Computed values

formula, space group, system, theory, remark, result
Ge1 Rh2 Sn3, #42, -, PET-OMat-S (machine-learned potential), -, average volume per atom 19 Å³ per atom
Ag1 C2 Cu1 F6 O6 S2, #146, -, optPBE-vdW, -, calculated VBM–CBM gap 1.7 eV
Mg2Si, Fm-3m, "+2% biaxial strain in the (111) plane, other dimensions held", r²SCAN, -, E_strain 7.602 meV per atom; direction-averaged in-plane stress σ_ip (positive for tension) 2.755 GPa
Al3As3Si3Se2S, P31m, -, rVV10, -, bulk elastic modulus 34 GPa
Cu1 Hf1 Mo1 Zr1, #99, -, PBEsol, -, electrical resistivity at 300 K 26 μΩ-cm
Nb3 Ta4 W1, #123, -, r²SCAN, -, electrical resistivity at 300 K 17 μΩ-cm
CsTlO2, R-3m, -, PBEsol, -, average volume per atom 18 Å³ per atom
Mg4SeTe3, I-42m, -0.8% biaxial strain in the (001) plane, r²SCAN, without LO-TO splitting, highest phonon wavenumber at q = 0 (without LO–TO splitting) 299 cm^-1